Simulation summary

According to r2SCAN+rVV10, the (0001) surface of hcp Tm (P63/mmc) has a work function φ of 3.78 eV. Experimentally, Tm (P63/mmc) has a work function of 3.1 eV (polycrystal).
At the r2SCAN+rVV10 level, the (123) ordered HgSn₀.₅Ge₀.₅As₂ surface (I-4) shows a surface energy σ of 0.66 J/m².
According to r2SCANh, O₆SrW₂ (Pnma) has a max. atomic moment of 0.23 μB and a volume magnetization μ_0M of 0.10 T.
According to r2SCAN, Al₂CaO₄ (P2₁/c) has an incompressibility of 90 GPa.
According to r2SCANh, La₂Mg₃O₁₂Sb₂Sr (P1) has a theoretical minimum vertical gap between the valence and conduction bands of 5.33 eV, a volumetric mass density of 5.95 g cm⁻³ and an energy relative to competing phases of 35 meV per atom.
At the G0W0 from r2SCAN level, wurtzite ClLi (start: r²SCAN) shows a min. E_g^dir (G0W0, r2SCAN start) of 9.38 eV and a difference between the direct and fundamental band gaps (G0W0 from r2SCAN) of 0.00 eV. Measurements on ClLi (NaCl structure, Fm-3m) find a band gap of 9.5 eV (approximate value).
At the r2SCAN level, MnPdO4 (Cmmm) shows a theoretical band-gap energy of 0.00 eV.
According to ensemble Monte Carlo (on r2SCAN's valleys corrected by HSE06), AgAlS₄Zn₂ (I-42m) has a mean electron velocity over the first 50 nm of travel (E = 100 kV/cm) of 2.00 10⁷ cm/s and an electron v_d (100 kV/cm) of 1.76 10⁷ cm/s.
According to Ziman's formula (on r2SCAN's electron-phonon coupling, with PBEsol's spin-orbit correction), C₃Hf₂Nb (P-3m1) has a r2SCAN phonon-limited temperature coefficient of resistivity α at 300 K with any correction for spin-orbit coupling of 0.446 % per K.
According to r2SCAN, the (20-21) Mg₂Tl surface (P-62m) has a surface energy σ of 0.62 J/m².
According to DD-RSH-CAM with spin-orbit coupling, orthorhombic LaGaO3 (Pnma) has a theoretical DD-RSH-CAM minimum direct gap minus fundamental gap of 0.06 eV.
According to Boltzmann equation in r2SCAN, with P's mass set to 74.9, PTl (F-43m) (temperature: 300, mass of: P, mass: 74.9) (remark: without scattering by electrons; metallic, and in good metals electrons carry most of the heat; the lattice part leaves out scattering by electrons, so may be too high) has a phonon thermal conductivity along the b axis at T = 300 K from r²SCAN Boltzmann transport calculations with the mass of one atomic species modified of 17.70 W/(m·K) and a κ_ph ∥ c (300 K, phonon BTE, DFT-r2SCAN, modified mass for one element) of 17.70 W/(m·K).
According to DD-r2SCANH, ordered Sc₀.₂₅Al₀.₇₅N (Amm2) has a theoretical band-gap energy of 4.86 eV.
According to r2SCAN, harmonic, BaP₂Pd₂ (I4/mmm) (element: Pd) has a r2SCAN frequency of the lowest optical mode at Γ (negative values denote imaginary frequencies) of 40 cm⁻¹, a highest optical phonon frequency at the Gamma point calculated with r2SCAN without LO/TO splitting of 302 cm⁻¹, a softest cell-doubling zone-boundary phonon in r2SCAN (imaginary frequencies given as negative) of 28 cm⁻¹, a phonon ω_min (r2SCAN, negative if imaginary, else 0) of 0 cm⁻¹, a maximum phonon energy ħω_max (r²SCAN) of 302 cm⁻¹ and a mode-averaged phonon frequency ω_avg from the r2SCAN meta-GGA of 139 cm⁻¹.
According to r2SCAN+rVV10, the (111) Ir₃Ni surface (I4/mmm) has a surface energy σ of 3.12 J/m².
According to HSE06, chalcopyrite CuAlS2 (I-42d) has a theoretical band-gap energy of 3.17 eV. In the lab, it shows a band gap of 3.5 eV (chalcopyrite, direct).
At the r2SCAN level, Ca4RuO6 (R-3c) shows a formation energy from the elements of -2.69 eV/atom.
According to r2SCAN, the (211) surface of ThAl2 (Fd-3m) has a work function φ of 3.65 eV.
According to r2SCAN, the (01-18) Mo₄Sc₃ surface (R-3m) has a work function φ of 3.42 eV.
At the r2SCAN+rVV10 level, the (10-17) surface of Pb4SnTe5 (R-3m) shows a surface energy σ of 0.38 J/m².
At the AMSET without the carriers' screening of phonons (r2SCAN's bands fitted to HSE06's, with spin-orbit coupling) level, PbSnTe₂ (R-3m) shows an AMSET-calculated electron mobility μ_e at 600 K of 491 cm²/(V s), a maximum n-type power factor at 600 K (AMSET) of 20.5 μW/(cm K²), an AMSET thermopower at n = 10¹⁹ cm⁻³ and T = 600 K of -155 μV K⁻¹, a zT_max (n-type, 600 K, assumed κ_lat) of 0.46, an AMSET electron mobility along the second-best axis at 600 K of 437 cm²/(V s) and an inverse electron lifetime due to polar phonons in the impurity-free crystal at 600 K of 48.4 per ps.
According to r2SCAN+rVV10, CTaV (P2/m) has a formation energy from the elements of -0.62 eV/atom.
According to Boltzmann equation in r2SCAN, Cu2Al2Te3S (C2) has a r2SCAN BTE coherent share of κ_lat at 300 K of 0.87 %, a κ_L anisotropy (max/min) at 300 K from the r²SCAN phonon BTE of 1.22, a lowest directional κ_L at 300 K (r2SCAN, phonon BTE) of 6.26 W/(m·K), an average frequency-normalised phonon linewidth at 300 K (Boltzmann transport, r2SCAN) of 1.82 % and an average κ_L at 300 K (BTE, r2SCAN) of 6.92 W/(m·K).
At the r2SCAN+rVV10 level, the (11-20) Cd₂In₃Li₃ surface (R3m) shows a surface energy σ of 0.63 J/m².
At the r2SCAN+rVV10, from the Fermi surface level, Ga₃Se₄ (P-43m) shows an average plasma frequency of 3.58 eV.
According to HSE06, Mg₃Se₂Te (Cc) has a theoretical minimum vertical gap between the valence and conduction bands of 3.26 eV.
According to r2SCAN, Cu2In3 (P-3m1) has a spin polarization of the current (negative for minority spin) of 0.00 %, a lowest intraband plasma frequency over all polarization directions of 7.38 eV, a largest principal value of the plasma frequency tensor of 7.69 eV, a ρλ product of 10.0 10⁻¹⁶ Ω m², a resistivity–mean free path product along the most favorable axis of 9.9 10⁻¹⁶ Ω m² and a product of bulk resistivity and mean free path along the least favourable axis of 10.2 10⁻¹⁶ Ω m².
At the r2SCAN level, Bi₄Ir₆O₁₉ (I23) shows a C* of 11, a CIELAB lightness of 53, an a* of -3, a b* of -10, a lowest plasma energy E_p over electric-field directions of 0.87 eV and a ratio of the second-largest to the largest principal plasma energy of 0.93.
At the r2SCAN+rVV10 level, BaSF (C2/m) shows a shear modulus G of 25 GPa and a Young's modulus of elasticity of 64 GPa.
According to r2SCAN+rVV10, the (101) As₂InTe surface (P4/mmm) has a surface energy σ of 0.14 J/m².
At the r2SCAN+rVV10 level, the (10-17) SbSc₂Te surface (R-3m) shows a surface energy σ of 0.80 J/m².
At the r2SCAN level, Ce₃Sn (Pm-3m) shows a total magnetic moment per atom of 1.25 μB per atom.